rhombohedral Y8NiSe3S4 (R-3m)
functional: DFT (r2SCAN)
resistivity × MFP, worst axis: 41.1 ×10⁻¹⁶ Ω m²

Y6AgGa2 (Immm)
functional: DFT (r2SCAN)
resistivity × MFP, worst axis: 82.4 ×10⁻¹⁶ Ω m²

orthorhombic TaMo7 (Pmmm)
functional: DFT (r2SCAN)
resistivity × MFP, worst axis: 8.03 ×10⁻¹⁶ Ω m²

tetragonal Ba2AgZn4Al3 (P-4m2)
functional: DFT (r2SCAN)
resistivity × MFP, worst axis: 30.8 ×10⁻¹⁶ Ω m²

hexagonal Lu3Rh9Sn3Si2 (P-62m)
functional: DFT (r2SCAN)
resistivity × MFP, worst axis: 88.5 ×10⁻¹⁶ Ω m²

monoclinic ordered W0.75Mo0.25 (P2/m)
functional: DFT (r2SCAN)
resistivity × MFP, worst axis: 8.62 ×10⁻¹⁶ Ω m²

tetragonal ZrCuSiAs (P4/nmm)
functional: DFT (r2SCAN)
resistivity × MFP, worst axis: 62.0 ×10⁻¹⁶ Ω m²

monoclinic IrPtSb4 (P2_1/c)
functional: DFT (r2SCAN)
resistivity × MFP, worst axis: 22.5 ×10⁻¹⁶ Ω m²

ZrTi3 (Pmmn)
functional: DFT (r2SCAN)
resistivity × MFP, worst axis: 15.6 ×10⁻¹⁶ Ω m²

MgBi2 (I4/mmm)
functional: r2SCAN+rVV10
resistivity × MFP, worst axis: 29.0 ×10⁻¹⁶ Ω m²

monoclinic Y2RhZn2 (C2/c)
functional: DFT (r2SCAN)
resistivity × MFP, worst axis: 29.5 ×10⁻¹⁶ Ω m²

YPd7As2 (I4/mmm)
functional: DFT (r2SCAN)
resistivity × MFP, worst axis: 26.0 ×10⁻¹⁶ Ω m²

orthorhombic Y2Co3Al9 (Cmcm)
functional: DFT (r2SCAN)
resistivity × MFP, worst axis: 44.2 ×10⁻¹⁶ Ω m²

monoclinic Ca2Au3Ge2 (C2/m)
functional: DFT (r2SCAN)
resistivity × MFP, worst axis: 37.1 ×10⁻¹⁶ Ω m²

tetragonal Y2ScCu2 (P4/mbm)
functional: DFT (r2SCAN)
resistivity × MFP, worst axis: 25.0 ×10⁻¹⁶ Ω m²
current spin polarisation P: -1 %

tetragonal SrRh2B2N (I4/mmm)
functional: DFT (r2SCAN)
resistivity × MFP, worst axis: 67.8 ×10⁻¹⁶ Ω m²

orthorhombic La3Cu4Sn4 (Immm)
functional: DFT (r2SCAN)
resistivity × MFP, worst axis: 46.4 ×10⁻¹⁶ Ω m²

tetragonal Y2FeCuC (P4/mmm)
functional: DFT (r2SCAN)
resistivity × MFP, worst axis: 25.8 ×10⁻¹⁶ Ω m²

orthorhombic Ni5RhCu2 (Immm)
functional: DFT (r2SCAN)
resistivity × MFP, worst axis: 7.78 ×10⁻¹⁶ Ω m²
current spin polarisation P: 22 %

tetragonal La2ScInO (P4/mmm)
functional: DFT (r2SCAN)
resistivity × MFP, worst axis: 21.6 ×10⁻¹⁶ Ω m²
current spin polarisation P: -14 %

Ba2MgPt3Sn4 (P-4m2)
functional: DFT (r2SCAN)
resistivity × MFP, worst axis: 28.5 ×10⁻¹⁶ Ω m²

tetragonal Hf2MnB2 (P4/mbm)
functional: DFT (r2SCAN)
resistivity × MFP, worst axis: 37.8 ×10⁻¹⁶ Ω m²

hexagonal HfIr6Si4 (P-6m2)
functional: DFT (r2SCAN)
resistivity × MFP, worst axis: 25.2 ×10⁻¹⁶ Ω m²

Ti2AuN MAX phase
functional: DFT (r2SCAN)
resistivity × MFP, worst axis: 33.0 ×10⁻¹⁶ Ω m²

La2Mg4RhPt (Amm2)
functional: DFT (r2SCAN)
resistivity × MFP, worst axis: 35.2 ×10⁻¹⁶ Ω m²

tetragonal LaCu6Ge2 (P4/mmm)
functional: DFT (r2SCAN)
resistivity × MFP, worst axis: 13.6 ×10⁻¹⁶ Ω m²

orthorhombic SrPd2Sn (Pnma)
functional: DFT (r2SCAN)
resistivity × MFP, worst axis: 30.3 ×10⁻¹⁶ Ω m²

MoNiP (P-62m)
functional: DFT (r2SCAN)
resistivity × MFP, worst axis: 17.6 ×10⁻¹⁶ Ω m²

trigonal SrZrPt2Ga2 (P-3m1)
functional: DFT (r2SCAN)
resistivity × MFP, worst axis: 21.1 ×10⁻¹⁶ Ω m²

tetragonal CaNiGe (P4/nmm)
functional: DFT (r2SCAN)
resistivity × MFP, worst axis: 29.5 ×10⁻¹⁶ Ω m²

tetragonal TbB4 (P4/mbm)
functional: DFT (r2SCAN)
resistivity × MFP, worst axis: 41.1 ×10⁻¹⁶ Ω m²

monoclinic Pd4Au5Bi (C2/m)
functional: DFT (r2SCAN)
resistivity × MFP, worst axis: 21.2 ×10⁻¹⁶ Ω m²